Computed values

crystal & symmetry & case & method & lowest of the three local vibrational mode energies of N (host atoms fixed) [meV] & second-lowest of the three local vibrational mode energies of N (host atoms fixed) [meV] & vibrational quantum hν of N in a rigid host (stiffest of three modes) [meV] \\
\hline
RhAl & Pm$\bar{3}$m, #221 & $\mathrm{N_{i}}$, another low-energy site, N with 2 Al and 4 Rh neighbors, 1.49 Å from the nearest ideal Al lattice position & r2SCAN meta-GGA & 32 & 53 & 112 \\
Al3Sc & Pm-3m & N trapped at a vacancy of Al, N next to 3 Al and 2 Sc & r2SCAN meta-GGA & 58 & 65 & 69 \\
Pd$_2$Si & P$\bar{6}$2m, #189 & N bound to the Pd vacancy, most stable of the nonequivalent Pd vacancy sites, N neighboring 2 Si & r2SCAN meta-GGA & 31 & 40 & 93 \\
Ru & P6$_3$/mmc, #194 & N–vacancy complex, N at a site neighboring 3 Ru & r2SCAN meta-GGA & 56 & 56 & 61 \\